Computed values

With SevenNet-l3i5 (machine-learned potential), we obtain for IrTi2 (Fd-3m, no. 227) a minimum optical phonon frequency ω_min at the Γ point (imaginary modes negative) of 45.52 cm-1.
Calculations on Ba4AsCl5 (Immm, no. 71) with MACE-MPA-0 (machine-learned potential) yield a minimum optical phonon frequency ω_min at the Γ point (imaginary modes negative) of 40.38 cm-1.
Calculations on K2O (P42/mnm) with DFT-LDA yield an average electron effective mass of 0.33 m0.
Calculations on TiW2S2Se4 (P3m1, no. 156) with mTASK yield a D(E) averaged from about 0.2 eV below to about 0.2 eV above EF of 0.253 states/eV per atom.
With BLYP, we obtain for Ga2HgPtBa (I-4m2, no. 119) a D(E) averaged from about 0.2 eV below to about 0.2 eV above EF of 0.449 states/eV per atom.
Calculations on Ag2Au5Mg (I4/mmm, no. 139) with DFT (r2SCAN) yield a cell volume per atom of 17.3 Å3/atom.
Calculations on Ga3Fe2Mn (Cmmm, no. 65) with PBEsol+DMFT yield a largest long-lived d-shell local moment in the paramagnetic state of 2.655 Bohr magnetons and an instantaneous d-shell moment (maximum over sites) of 3.021 Bohr magnetons.
With hybrid DFT (HSE06), we obtain for Mg2CuGaSe4 (I-4) (at 6 GPa) a strong-absorption edge at α = 10 × 10⁴ cm⁻¹ of 3.634 eV, a reflectivity at 589 nm of 17.58 %, a refractive index at 589 nm of 2.444, an optical constant k at λ = 589 nm of 0.000, a refractive index at 193 nm of 2.547 and an optical constant k at λ = 193 nm of 1.369.
With HSEsol, we obtain for Al2PtIrMg4 (P-6m2, no. 187) (-1% biaxial strain in the (0001) plane) a calculated band-gap energy of 0.00 eV.
With DFT (r2SCAN), we obtain for Al6Cu3Ag (P3m1, no. 156) (on the lattice of CoCu3Al6) a D(E) averaged from about 0.2 eV below to about 0.2 eV above EF of 0.206 states/eV per atom.
With DFT (r2SCAN), we obtain for MgPbSe2 (Pmc21, no. 26) a hole effective mass (harmonic mean over directions) of 0.896 m0 and a median energy of optical transitions of 4.803 eV.
With DFT (PBEsol), we obtain for Cs2BaZn2Te4 (C2/m) a ΘD (elastic) of 142.7 K.
With DFT-LDA, we obtain for Al5Hf3 (Pmmm, no. 47) a D(E) averaged from about 0.2 eV below to about 0.2 eV above EF of 0.493 states/eV per atom.
With r2SCAN+D3(BJ), we obtain for trigonal Se (P3121) (+3% uniaxial strain along [11-20]) a calculated band-gap energy of 1.16 eV. Measurements on unstrained Se (hexagonal, P3121) find a band gap of 1.75 eV (approximate value, optical).
Calculations on Al2La4O (I4/mmm, no. 139) with r2SCAN+D3(BJ)-ATM yield a formation energy of -1.05 eV per atom.
With DFT (r2SCAN), we obtain for AgNi4Se8 (F-43m, no. 216) (+1.6% uniaxial strain along [111]) a D(E) averaged from about 0.4 eV below to about 0.4 eV above EF of 0.552 states/eV per atom, a strain energy Es of 0.989 meV per atom and a uniaxial normal stress (compression negative) of 1.034 GPa.
Calculations on Al5Rh2Nb (Cm, no. 8) with DFT (r2SCAN) yield a mean Nb-site bond distance (CN = 14) of 2.908 Å.
Calculations on Hg3MgSe4 (C2/m, no. 12) with WC (remark: doubtful: it includes the strain energy of another functional's geometry) yield a formation energy of -0.47 eV per atom.
With optB88-vdW, we obtain for CdAuAgSiSe4 (I-4, no. 82) a formation energy of -0.22 eV per atom.
With hybrid DFT (HSE06), we obtain for InPd4Sn (Cmmm, no. 65) a D(E) averaged from about 0.2 eV below to about 0.2 eV above EF of 0.307 states/eV per atom.
Calculations on 3R-molybdenum(IV) sulfide (R3m, no. 160) with TASK (remark: doubtful) yield an average electron effective mass of 0.63 m0. As measured, MoS2 (P63/mmc) has an electron mass of 0.85 m_e (approximate, electron-doped surface layer, density of order 1e13 cm-2, ARPES).
Calculations on CuZnHgBSe4 (I-4) with DFT (r2SCAN) yield an average electron effective mass of 0.09 m0.
Calculations on ZnCdSe2 (P3m1, no. 156) (-3.6% biaxial strain in the (0001) plane) with PET-OMat-S+D3(BJ) (machine-learned potential) yield a cell volume per atom of 24.4 Å3/atom.
Calculations on In3Cu2Ti3 (P-62m, no. 189) with SevenNet-l3i5 (machine-learned potential) yield an isotropic shear modulus μ (Hill approximation) of 32.40 GPa, a Hill Young's modulus EH of 87.00 GPa, a second-order elastic constant C11 of 135.4 GPa, a second-order elastic constant C12 of 75.81 GPa, a second-order elastic constant C13 of 74.39 GPa and a second-order elastic constant C33 of 114.1 GPa.